With Boltzmann equation in PET-OMat, on a structure that the potential relaxed and DFT didn't, we obtain for yttrium orthochromite in No. 62 (temperature: 300) a mean width of the phonons, as a share of their frequency, at 300 K by the Boltzmann equation in a learned potential of 1.57 %, a share of the lattice thermal conductivity that is tunnelling between modes at 300 K by the Boltzmann equation in a learned potential of 5.49 %, a share of the heat-carrying phonons' scattering that is by four-phonon collisions at 300 K by the Boltzmann equation in a learned potential of 8.9 % and a free path beyond which half of the heat is carried at 300 K by the Boltzmann equation in a learned potential of 41.2 nm.
Calculations on Mo3Te4 in R-3 (temperature: 300) with Boltzmann equation in PET-MAD, on a structure that the potential relaxed and DFT didn't yield a mean width of the phonons, as a share of their frequency, at 300 K by the Boltzmann equation in a learned potential of 1.82 %, a share of the lattice thermal conductivity that is tunnelling between modes at 300 K by the Boltzmann equation in a learned potential of 2.98 %, a share of the heat-carrying phonons' scattering that is by four-phonon collisions at 300 K by the Boltzmann equation in a learned potential of 10.8 % and a free path beyond which half of the heat is carried at 300 K by the Boltzmann equation in a learned potential of 66.6 nm.
With Boltzmann equation in PET-MAD, on a structure that the potential relaxed and DFT didn't, we obtain for CuIn2AsTe2 in I-4m2 (temperature: 300) a mean width of the phonons, as a share of their frequency, at 300 K by the Boltzmann equation in a learned potential of 1.29 %, a share of the lattice thermal conductivity that is tunnelling between modes at 300 K by the Boltzmann equation in a learned potential of 0.71 %, a share of the heat-carrying phonons' scattering that is by four-phonon collisions at 300 K by the Boltzmann equation in a learned potential of 18.4 % and a free path beyond which half of the heat is carried at 300 K by the Boltzmann equation in a learned potential of 151.9 nm.
With Boltzmann equation in PET-MAD, on a structure that the potential relaxed and DFT didn't, we obtain for Ag1 Ga1 Hg2 S4 in No. 121 (temperature: 300) a mean width of the phonons, as a share of their frequency, at 300 K by the Boltzmann equation in a learned potential of 9.43 %.